Q: What does hybrid DFT (HSE06) give for the (100) surface of LaRhNiGa2 in P4/nmm (4.3 Å film)?
A: The work function is 2.61 eV.

Task: estimate the PBEsol+DMFT result for a (100)-oriented surface of CrCoPt₂ in I4/mmm (slab thickness = 5.6 Å) (remark: not the ground state).
Answer: largest lasting moment of a d shell in the paramagnet 4.395 μB and largest instantaneous moment of a d shell 4.474 μB

Task: estimate the HSEsol result for an Al-on-Ga substitution (Al(Ga)) (next to 1 As and 3 Sb) in Ga₂AsSb in Pmn2₁ (substitution level 1/16).
Answer: calculated widest gap near the Fermi level 0.843 eV and calculated gap between filled and empty levels 0.843 eV
When undoped GaAs0.5Sb0.5 (alloy, F-43m) is measured, the band gap is 0.81 eV.

Q: What does DFT (LDA) give for the (11-20) surface of Hg4ZnSe2Te3 in R3m (6.6 Å film) (remark: doubtful: it includes the strain energy of another functional's geometry)?
A: The surface energy is 0.25 J/m2.

Task: estimate the rMS-RPBEl result for a neutral Y monovacancy (V(Y)) (next to 3 Si and 3 Te) in Y₈Si₃Te₄Se in R-3m (32 atoms/cell).
Answer: density of states within about 0.4 eV of the Fermi level 0.293 states/eV per atom

Q: What does hybrid DFT (HSE06) give for TiCu2Ge in P4/mmm?
A: The density of states within about 0.4 eV of the Fermi level is 0.312 states/eV per atom, the shear modulus (Hill average) is 56.53 GPa, the Young's modulus (Hill average) is 148.2 GPa, the elastic constant C11 is 193.8 GPa, the elastic constant C12 is 150.4 GPa and the elastic constant C13 is 88.42 GPa.

Q: What does DFT (LDA) give for a Ni-on-Ru substitution (Ni(Ru)) in Ru₂CoAl₃ in P-3m1 (substitution level 1/12) (remark: doubtful: it includes the strain energy of another functional's geometry)?
A: The substitution energy is -0.44 eV.

Task: estimate the hybrid DFT (HSE06) result for an Ag-on-Cd substitution (Ag(Cd)) in Cd₂Zn₃O₅ in Imm2 (substitution level 1/6).
Answer: calculated widest gap near the Fermi level 1.030 eV, calculated gap between filled and empty levels 1.030 eV, net spin moment of the cell 1 μB and largest spin moment on one atom 0.380 μB
Experimentally, Cd0.4Zn0.6O (alloy, wurtzite, P63mc) has an optical gap of 2.95 eV (direct, electrodeposited polycrystalline film, optical transmission).

Task: estimate the SCAN+rVV10 result for the (110) surface of MoCu in P4/mmm (9.0 Å film) (remark: doubtful: it includes the strain energy of another functional's geometry).
Answer: surface energy 2.82 J/m2

Q: What does hybrid DFT (HSE06) give for a (0001)-oriented surface of YPt₂Pd₃ in R-3m (slab thickness = 21.1 Å)?
A: The calculated band gap is 0.00 eV.

Task: estimate the hybrid DFT (HSE06) result for a neutral Se monovacancy (V(Se)) (site 1 of 3) in a sheet of Hf₃TiS₅Se₃ (relative to the pure elements, supercell of 36 atoms) (remark: doubtful: it includes the strain energy of another functional's geometry).
Answer: formation energy 2.33 eV

Task: estimate the r2SCAN+D3(BJ) result for Na₂HgSnSe₄ in I-4.
Answer: hole mass (harmonic mean over directions) 0.567 m_e